Within r2SCAN with HSE06 band edges, the Nb₂Se₃/SiGe(001) interface (remark: this method failed its lab check) is found to have a φ_Bn of 0.56 eV and a φ_Bp of 0.48 eV. T′-La₂CuO₄ was studied in r2SCAN (remark: The state that began with all its spins parallel has lost its moments, and lies 41 meV per spin above this order in r2SCAN, which is far less than parallel spins do in the model. So its spins don't follow the model, and none of these values can be relied on), where its Néel transition temperature equals 140 K. Experimentally, it has a Néel temperature of 325 K (K2NiF4 type). 197Au Mössbauer spectroscopy of MnAuAl₂ (space group P4/mmm, tetragonal) was studied in r2SCAN, where its QS(Au) equals 1.39 mm/s, its EFG V_zz (Au) equals 13.1 ×10²¹ V/m² and its η_Q(Au) equals 0.00. Within r2SCAN+rVV10, a Ni₃Sn₄(001)/Cu₂O(110) stack (remark: this method failed a lab check: work of separation) is found to have a work of separation (WoS) of 1.68 J/m2. Within r2SCAN shifted to the HSE06 gap, KCdBe₂F₈ (space group C2/m, monoclinic) is found to have a direct-transition absorption onset at α = 10 × 10⁴ cm⁻¹ of 3.59 eV. Within r2SCAN, ScIrO₄ (space group P2₁/c, monoclinic) is found to have an Ir quadrupolar coupling magnitude of 341 MHz and a frequency of the uppermost Ir NQR line of 193 MHz. NaAlP₂S₆ (space group Fdd2, orthorhombic) was studied in r2SCAN, where its square root of the per-axis mean-square displacement (MSD) of Na at 298 K equals 0.163 angstrom, its square root of the per-axis mean-square displacement (MSD) of Al at 298 K equals 0.111 angstrom, its square root of the per-axis mean-square displacement (MSD) of P at 298 K equals 0.106 angstrom and its square root of the per-axis mean-square displacement (MSD) of S at 298 K equals 0.122 angstrom. Au₂ZnGa₂ (space group P3̄m1, trigonal) was studied in r2SCAN, where its EFG V_zz (Au) equals 4.32 ×10²¹ V/m², its η_Q(Au) equals 0.00, its Au quadrupolar coupling magnitude equals 57.2 MHz and its frequency of the uppermost Au NQR line equals 28.6 MHz. LiB₆C (space group Amm2, orthorhombic) was studied in HSE06 with spin–orbit coupling, where its undoped conductivity σ along lattice vector a divided by scattering time τ at 900 K equals 1.1e-05 ×10¹⁸ per Ω m s, its conductivity-to-relaxation-time ratio (undoped, b direction, 900 K) equals 4.7e-06 ×10¹⁸ per Ω m s and its c-axis electrical conductivity per relaxation time σ/τ of the undoped material at 900 K equals 9.4e-06 ×10¹⁸ per Ω m s. Within r2SCAN with spin–orbit coupling, YCo₂SiP (space group I4mm, tetragonal) is found to have a magnetic anisotropy constant K of -0.46 MJ/m³ and a magnetic anisotropy energy (MAE) of -0.10 meV per magnetic atom. 197Au Mössbauer spectroscopy of Ca₃AuSb₂ (space group Pnma, orthorhombic) was studied in r2SCAN+rVV10, where its QS(Au) equals 2.87 mm/s, its EFG V_zz (Au) equals 27.0 ×10²¹ V/m² and its η_Q(Au) equals 0.05. Na₂AgHgF₈ (space group P1̄, triclinic) was studied in r2SCAN, where its EFG V_zz (Hg) equals 20.2 ×10²¹ V/m², its η_Q(Hg) equals 0.51, its Hg quadrupolar coupling magnitude equals 189 MHz and its frequency of the uppermost Hg NQR line equals 98.6 MHz.